First-principles data

Task: estimate the B2GP-PLYP-D3(BJ)//ωB97X-D3(BJ) result for gaseous Ru(O2CH)2⁻ (doublet, anion of: bis(formato)ruthenium) (remark: a ground state's spin is unsure).
Answer: electronic energy of the S = 3/2 state relative to the S = 1/2 state -0.02 eV

Q: What does ωB97M-V//ωB97X-D3(BJ) give for gaseous Mo(CO)2⁻ (doublet, anion of: dicarbonylmolybdenum)?
A: The electronic energy of the S = 3/2 state relative to the S = 1/2 state is 0.22 eV.

Q: What does r²SCAN-D4//ωB97X-D3(BJ) give for gaseous TiMeF⁻ (doublet, anion of: fluoro(methyl)titanium)?
A: The electronic energy of the S = 3/2 state relative to the S = 1/2 state is 0.11 eV.

Q: What does ωB97M-V//ωB97X-D3(BJ) give for gaseous ZrI2⁻ (doublet, anion of: zirconium diiodide) (remark: a ground state's spin is unsure)?
A: The electronic energy of the S = 3/2 state relative to the S = 1/2 state is 0.22 eV.

Q: What does r²SCAN-D4//ωB97X-D3(BJ) give for gaseous RhOCl⁺ (doublet, cation of: chlorooxorhodium) (remark: a ground state's spin is unsure)?
A: The electronic energy of the S = 3/2 state relative to the S = 1/2 state is -0.08 eV.

Q: What does PBE0-D3(BJ)//ωB97X-D3(BJ) give for gaseous TaMe3⁻ (doublet, anion of: trimethyltantalum) (remark: a ground state's spin is unsure)?
A: The electronic energy of the S = 3/2 state relative to the S = 1/2 state is -0.04 eV.

Task: estimate the ωB97M-V//ωB97X-D3(BJ) result for gaseous LaCp⁻ (doublet, anion of: (cyclopentadienyl)lanthanum).
Answer: electronic energy of the S = 3/2 state relative to the S = 1/2 state 0.59 eV

Task: estimate the PBE0-D3(BJ)//ωB97X-D3(BJ) result for gaseous RuI2(CO)⁺ (doublet, cation of: carbonyldiiodoruthenium) (remark: a ground state's spin is unsure).
Answer: electronic energy of the S = 3/2 state relative to the S = 1/2 state -0.07 eV

Q: What does PBE0-D3(BJ)//ωB97X-D3(BJ) give for gaseous W(CO)2(NH3)⁻ (doublet, anion of: amminedicarbonyltungsten)?
A: The electronic energy of the S = 3/2 state relative to the S = 1/2 state is 0.15 eV.

Q: What does r²SCAN-D4//ωB97X-D3(BJ) give for gaseous ZrMeCl⁻ (doublet, anion of: chloro(methyl)zirconium)?
A: The electronic energy of the S = 3/2 state relative to the S = 1/2 state is 0.12 eV.

Task: estimate the r²SCAN-D4//ωB97X-D3(BJ) result for gaseous Fe(CO)4⁺ (doublet, cation of: tetracarbonyliron) (remark: a ground state's spin is unsure).
Answer: electronic energy of the S = 3/2 state relative to the S = 1/2 state 0.50 eV

Task: estimate the PBE0-D3(BJ)//ωB97X-D3(BJ) result for gaseous TaCl2(NH2)⁻ (doublet, anion of: amidodichlorotantalum) (remark: a ground state's spin is unsure).
Answer: electronic energy of the S = 3/2 state relative to the S = 1/2 state -0.06 eV